Computed values

[G0W0 from r2SCAN (with r2SCAN's spin-orbit coupling added)] TlSbSeS (P21/m): computed direct bandgap E_g,dir (G0W0 with SOC) = 0.54 eV, lowest direct bandgap relative to the fundamental bandgap (one-shot GW with spin-orbit interaction) = 0.09 eV
[G0W0 from r2SCAN (with r2SCAN's spin-orbit coupling added)] TeSe (P1): computed direct bandgap E_g,dir (G0W0 with SOC) = 0.87 eV, lowest direct bandgap relative to the fundamental bandgap (one-shot GW with spin-orbit interaction) = 0.04 eV
[G0W0 from r2SCAN (with r2SCAN's spin-orbit coupling added)] ordered Hg₀.₂₅Cd₀.₇₅S (P4̄3m): computed direct bandgap E_g,dir (G0W0 with SOC) = 1.77 eV, lowest direct bandgap relative to the fundamental bandgap (one-shot GW with spin-orbit interaction) = 0.00 eV
[G0W0 from r2SCAN (with r2SCAN's spin-orbit coupling added)] Bi₂O₃ (R3): computed direct bandgap E_g,dir (G0W0 with SOC) = 4.13 eV, lowest direct bandgap relative to the fundamental bandgap (one-shot GW with spin-orbit interaction) = 0.09 eV
[G0W0 from r2SCAN (with r2SCAN's spin-orbit coupling added)] RbZnSb (P6̄m2): computed direct bandgap E_g,dir (G0W0 with SOC) = 1.27 eV, lowest direct bandgap relative to the fundamental bandgap (one-shot GW with spin-orbit interaction) = 0.18 eV
[G0W0 from r2SCAN (with r2SCAN's spin-orbit coupling added)] In₂Te₃ (Cc): computed direct bandgap E_g,dir (G0W0 with SOC) = 1.34 eV, lowest direct bandgap relative to the fundamental bandgap (one-shot GW with spin-orbit interaction) = 0.00 eV
[G0W0 from r2SCAN (with r2SCAN's spin-orbit coupling added)] ordered BeSnAs₁.₅P₀.₅ (C2): computed direct bandgap E_g,dir (G0W0 with SOC) = 1.59 eV, lowest direct bandgap relative to the fundamental bandgap (one-shot GW with spin-orbit interaction) = 0.17 eV
[G0W0 from r2SCAN (with r2SCAN's spin-orbit coupling added)] ordered Ge₀.₅Si₀.₅O₂ (P2/c): computed direct bandgap E_g,dir (G0W0 with SOC) = 6.48 eV, lowest direct bandgap relative to the fundamental bandgap (one-shot GW with spin-orbit interaction) = 0.00 eV
[G0W0 from r2SCAN (with r2SCAN's spin-orbit coupling added)] Hg2CdSeS2 (Cmc21): computed direct bandgap E_g,dir (G0W0 with SOC) = 0.68 eV, lowest direct bandgap relative to the fundamental bandgap (one-shot GW with spin-orbit interaction) = 0.00 eV
[G0W0 from r2SCAN (with r2SCAN's spin-orbit coupling added)] BiAlO₃ (Pna2₁): computed direct bandgap E_g,dir (G0W0 with SOC) = 4.84 eV, lowest direct bandgap relative to the fundamental bandgap (one-shot GW with spin-orbit interaction) = 0.00 eV
[G0W0 from r2SCAN (with r2SCAN's spin-orbit coupling added)] BaZrSe₃ (Pnma): computed direct bandgap E_g,dir (G0W0 with SOC) = 1.19 eV, lowest direct bandgap relative to the fundamental bandgap (one-shot GW with spin-orbit interaction) = 0.00 eV
[G0W0 from r2SCAN] LiMg2Si4N7 (P21): computed direct bandgap E_g,dir (G0W0 with SOC) = 6.48 eV, lowest direct bandgap relative to the fundamental bandgap (one-shot GW with spin-orbit interaction) = 0.13 eV
[G0W0 from r2SCAN (with r2SCAN's spin-orbit coupling added)] CsNa₂SbSe₄ (I4̄2m): computed direct bandgap E_g,dir (G0W0 with SOC) = 3.42 eV, lowest direct bandgap relative to the fundamental bandgap (one-shot GW with spin-orbit interaction) = 0.02 eV